## tetragonal ordered Si$_{2.5}$Ge$_{1.5}$C (I$\bar{4}$m2, #119), (100) face, film thickness 7.1 Å
r2SCAN results
DOS within ~0.2 eV of E$_{F}$: 0.202 states/eV per atom

## eta2-AlCu, (100) face, film thickness 3.9 Å
PET-OMAD-S (machine-learned potential) results
surface energy per unit area: 1.46 J/m^2

## Li2VAlO4 (P2/m), Hg substituting for Al, 1 in 4
PBE results
total spin magnetic moment of the cell: 6.999 μ_B
largest on-site spin moment: 1.609 μ_B

## monoclinic SnSi$_{5}$Ge$_{3}$C$_{3}$ (Pm, #6)
LAK results
remark: doubtful: it includes the strain energy of another functional's geometry
E$_{mix}$ (ref. SnSi$_{5}$Ge$_{6}$ and SnSi$_{5}$C$_{6}$, both Pm): 333.6 meV per atom

## orthorhombic AgCuS (Cmcm, #63), (010) face, film thickness 10.3 Å
PBE results
electron affinity: 4.33 eV

## tetragonal Pd$_{6}$ZnAl (P4/mmm, #123)
PBEsol results
remark: doubtful
DOS within ~0.4 eV of E$_{F}$: 0.772 states/eV per atom

## monoclinic Bi$_{3}$SbSe$_{2}$Te$_{4}$ (Cm, #8), Si$_{Bi}$ center (site 3 of 3), 1 in every 9 substituted
PBE+D3(BJ) results
remark: doubtful: the moment doesn't fit the electron count, so bands are partly filled on this k-mesh
total spin magnetic moment of the cell: 0.556 μ_B
largest on-site spin moment: 0.065 μ_B

## hexagonal Ru$_{5}$Pt (P$\bar{6}$m2, #187), V$_{Ru}$[0] center (site 2 of 3), +1.5% biaxial strain in the (0001) plane, 24-atom supercell
PBE results
DOS within ~0.4 eV of E$_{F}$: 1.114 states/eV per atom

## rhombohedral MgRuN$_{2}$ (R3m, #160), (11$\bar{2}$0) face, film thickness 9.8 Å
BLYP results
E$_{vac}$ − E$_{VBM}$: 3.64 eV

## YScN$_{2}$, slab cut parallel to the (110) plane, ~10 Å thick ({100} of the parent cubic lattice), outermost Y replaced by Al
HSE06 results
calculated bandgap: 1.46 eV

## cubic Co$_{3}$NiSi$_{8}$ (Pm$\bar{3}$m, #221), Ni$_{Co}$[0] center, 24-atom cell, chemical potentials of the pure elements
LDA results
remark: doubtful: it includes the strain energy of another functional's geometry
formation enthalpy: 0.21 eV

## monoclinic Hg$_{2}$ZnTe$_{3}$ (C2, #5)
HSE06@PBE results
remark: doubtful: the step to a band edge, which was taken from another method's bands, may not hold here
calculated bandgap: 1.12 eV